Calculated properties

At the r2SCAN level, cubic LaYIrPd (F-43m) shows a resistivity ρ at 300 K of 19.9 μΩ·cm.